Calculated properties

hybrid DFT (HSE06) run on FeSi-type RuSi (P213), interstitial Pd finished: distance from the Pd atom to its nearest neighbour, Si (charge 0) = 2.13 Å, distance from the Pd atom to its nearest neighbour, Si (charge -1) = 2.13 Å